We ran ωB97M(2)//PBE0-D3(BJ) on the gas-phase reaction GeBr2 → GeBr + Br and found that its bond-breaking enthalpy at 298 K is 332.6 kJ mol⁻¹.
When the reaction [C5H7O2]* + Ru(dmbd)(CO)3 → [C5H7O2]Ru(dmbd)(CO)2* + CO (Ru(dmbd)(CO)3 = tricarbonyl(2,3-dimethylbutadiene)ruthenium) at a full inhibitor layer of acetylacetone (enol) (bound by Hacac → C5H7O2* + ½ H2; 2.7 per nm²) on Cu(111) (clean surface) (1.48 nm² supercell) is calculated with r²SCAN+rVV10 (remark: not checked against measurements), the transition-state energy relative to the separated reactants is 1.46 eV, the ΔE‡ (from the adsorbed state) is 2.07 eV, the final-state energy with products adsorbed, relative to reactants at infinite separation is 1.29 eV and the ΔE, separated reactants → separated products is 1.48 eV.
When the elementary step PtCl2(CO)* → PtCl(CO)* + Cl* on the Si-terminated (011) surface of PtSi (axes b < a < c) is calculated with rev-vdW-DF2 (remark: this method missed its lab check; the saddle is mainly another motion than the bond's breaking; further bonds break past the saddle), the activation energy from the adsorbed reactant is 0.01 eV.
We ran transition-state theory on HSE06-D3(BJ)//r²SCAN+rVV10 on the reaction EtSH → SEt* + H* (by S-H scission; EtSH = ethanethiol) on a-HfO2 (6.7 OH/nm²) (supercell area 1.19 nm², p_gas = 10 Pa) (remark: r2SCAN+rVV10 missed its lab check on sticking probabilities; one patch of a glass that a learned potential made; other bonds change too; with estimated vibrations) and found that its log10 of the surface reaction rate constant relative to the adsorbed state, k in s⁻¹, T = 250 °C is 9.2.
When the aqueous reaction HF + Sn(OH)3(OSi(OH)3) → SiF(OH)3 + Sn(OH)4 (undissociated molecules at 1 mol/L in pure water, no explicit solvent) is calculated with DLPNO-CCSD(T)/CBS//B3LYP-D4 plus ωB97M-V/SMD solvation (remark: checked against only a few measurements; the continuum hydrates HF too weakly), the ΔG_rxn at 25 °C is -40.5 kJ mol⁻¹.
When Mo(Ti) in tetragonal BaTiO3 (space group P4mm, tetragonal) is calculated with HSE06 (remark: the perfect host is probably unstable at 0 K), the d_min(Mo–O), q = -3 is 2.07 Å and the Mo dopant offset from the lattice site at q = -3 is 0.13 Å.
We ran PBEsol ΔSCF on HSE06 geometries on a Si atom (bonded to 3 O at 1.62 Å and 1 Si at 2.41 Å; 1.3 Å from the defect's centre; 3.1 Å into the amorphous SiO2 from the interface) at an O vacancy (charge 0; 2.1 Å into the amorphous SiO2 from the interface) in a stack of orthorhombic Hf0.5Zr0.5O2(100) on amorphous SiO2 (remark: atoms' shifts narrowly missed their lab check; one small model of the interface; the alloy is an ordered stand-in; the frozen core made Si's shifts 12% too large in test molecules) and found that its Si 2p core-level shift relative to the same atom in the defect-free structure is -0.52 eV, its Si 2p initial-state shift referenced to the same atom without the defect is 0.05 eV and its final-state component of the Si 2p CLS vs. the same atom in the defect-free cell is -0.57 eV.
We ran HSE06//r²SCAN+rVV10 on the reaction Cl(g) → Cl(surface) on InP(110) slab, initially bare, with Cl surface coverage of 2.7 atoms per square nanometre (1.47 nm² surface cell) (remark: r2SCAN+rVV10 missed its lab check on metals; a rebuilt layer, which a real surface needn't reach) and found that its average reaction energy from zero to this coverage is -2.94 eV.
We ran PBE0-D3(BJ)//ωB97X-D3(BJ) on the SiI3 + Br channel of gas-phase SiBrI3 dissociation (remark: not checked against measurements) and found that its bond dissociation energy at 0 K is 3.50 eV.
When B2 adsorbate on NbSi2(10-12), Si-terminated is calculated with r²SCAN+rVV10//rev-vdW-DF2 (remark: the same calculation in rev-vdW-DF2 missed its lab check), the formation energy ΔEf with respect to gaseous BH3 and H2 is -1.60 eV.
When SiF2 adsorbed on Si(100)-(2×1), with one Cl on each dimer atom (coverage 0.85 per nm², reacted: SiF2Cl (with Cl from the surface, on Si)) is calculated with ωB97M-V//r²SCAN+rVV10 (remark: not checked against measurements; other products may be lower), the ΔE_ads, reactive, from the gas phase (exothermic < 0) is -1.56 eV.
We ran DD-RSH-CAM on Cr(Al) in rhombohedral AlF3 (remark: less sure for a partly filled d or f shell; the carriers may be the host's own; a charge may not be stable; the host's gap may be too wide; this method missed its lab check) and found that its (+3/+1) transition level above the valence band is 1.39 eV and its (+3/+1) transition level below the conduction band is 14.13 eV.
When the reaction Ta(C2H5)I4* → Ta(C2H4)I4* + H* on Al-terminated Al3Ta(110) is calculated with rev-vdW-DF2 (remark: this method missed its lab check), the activation energy from the adsorbed reactant is 1.37 eV.
When the reaction ScCpCl* → ScCl* + (Cp)* on Sc/Si-terminated ScSi(010) (axes c < a < b) is calculated with optB88-vdW//rev-vdW-DF2 (remark: the same calculation in rev-vdW-DF2 missed its lab check; the program warned about an electronic state; a much lower path may exist), the activation energy from the adsorbed reactant is 1.49 eV.
We ran scalar-relativistic r²SCAN on the Cl + As system (two neutral atoms in free space) (Cl → As (at rest), vs. E_lab, classical scattering on the repulsive part of V(r), lowest state found) (remark: not checked against measurements) and found that its Sn(E = 147 eV) is 236 eV Å², its Sn(E = 442 eV) is 409 eV Å², its Sn(E = 1473 eV) is 679 eV Å² and its Sn(E = 4419 eV) is 978 eV Å².
We ran LAK on r²SCAN geometries on an O atom (bonded to 2 In and 2 Zn; 3.54 Å from the defect) at an O vacancy holding one H (charge +1; as H on metal; the missing O was bonded to 1 In and 3 Zn; nearest metals Zn at 1.9 Å, Zn at 1.9 Å, Zn at 2.5 Å, In at 2.7 Å and In at 3.3 Å) in amorphous oxide of In and Zn in the atomic ratio 1:3 (remark: such values missed their lab check; a learned potential made the glass; the structure isn't a minimum in HSE06) and found that its ¹⁷O quadrupole coupling constant (C_Q) is -0.89 MHz.
We ran rev-vdW-DF2 on CoSi2(110) slab with Co/Si termination and an OH adsorbate layer (surface cell area 1.21 nm²) (remark: lies above a mixture of thinner and denser layers in rev-vdW-DF2) and found that its work function at an adsorbate density of 4.9 nm⁻² is 4.26 eV, its adsorbate Bader charge, averaged over the adlayer, at 4.9 adsorbates/nm² is -0.79 e, its work function at an adsorbate density of 6.6 nm⁻² is 3.91 eV and its adsorbate Bader charge, averaged over the adlayer, at 6.6 adsorbates/nm² is -0.78 e.
We ran PBEsol on rescaled r²SCAN geometries on one H atom captured by the N monovacancy in tetragonal Ti2N (space group P42/mnm, tetragonal) (H adjacent to 6 Ti, relative to the defect-free crystal and gas-phase H2, pure N as reservoir for the removed N) (remark: not checked against measurements) and found that its solution energy E_sol excluding zero-point energy is 3.70 eV and its E_sol incl. r2SCAN ZPE is 3.74 eV.
We ran HSE06 at r²SCAN's lattice on S on As's site next to Si on As's site in zinc-blende GaAs (space group F-43m) (charge 0, Cs symmetry, local vibrational mode: the highest of 3) and found that its harmonic frequency calculated in the 64-atom host supercell with one k-point is 395 cm^-1.
When the Zn + I system (two neutral atoms in free space) (head-on approach along the lowest potential curve found, at the stated c.m. energy) is calculated with scalar-relativistic CCSD(T) (remark: not checked against measurements), the apsis of the collision at 1 eV is 1.966 Å, the apsis of the collision at 3 eV is 1.846 Å, the apsis of the collision at 10 eV is 1.635 Å, the apsis of the collision at 30 eV is 1.392 Å, the apsis of the collision at 100 eV is 1.115 Å and the apsis of the collision at 300 eV is 0.885 Å.
We ran ωB97X-D3(BJ) on the gas-phase ligand exchange Al(CH3CH(CH3)O)(CH3)2 + AlCl3 → Al(CH3)2Cl + Al(CH3CH(CH3)O)Cl2 and found that its distance between the Al and O atoms of the reacting bond in the first reactant is 1.70 Å, its MBO(Al–O) for the reacting bond in the first reactant is 1.14, its q(Al) (Hirshfeld, reactant 1) is 0.61 e, its reacting Al-Cl bond distance in reactant 2 is 2.07 Å, its Mayer bond order (MBO) of the reactive Al–Cl bond in the second reactant is 1.27 and its Hirshfeld (stockholder) charge of aluminum in the second reactant is 0.54 e.
When C(i) in quartz (SiO2) (space group P3221, trigonal) (spin-polarized, total moment 0 μB at charge state 0 and 1 μB at charge state -1) is calculated with DD-r²SCAN + one-dimensional multiphonon theory with HSE06 coupling (remark: one vibration describes it poorly; such values missed their lab check badly, and real capture can be far faster), the electron capture cross section by direct multiphonon emission at 300 K for the defect in charge state 0 is 1.1e-22 cm².
When MoOI* → MoO* + I* on Mo(110) is calculated with optB88-vdW//rev-vdW-DF2 (remark: the same calculation in rev-vdW-DF2 missed its lab check), the activation energy from the adsorbed reactant is 0.31 eV.
When gaseous SiH(NsBu2) (name: (di-sec-butylamido)hydridosilicon) is calculated with r²SCAN-D4//ωB97X-D3(BJ) (remark: not checked against measurements; more diffuse functions might bind the anion more), the electron affinity E(optimized neutral) − E(optimized anion) is 0.34 eV and the VDE (anion) is 0.44 eV.